DFT results

Ga7AlAs8 (space group F-43m), interstitial Ti, an ordered alloy by r2SCAN meta-GGA → shortest Ti–Ga separation, defect charge +2 2.64 angstrom, shortest Ti–Ga separation, defect charge +1 2.60 angstrom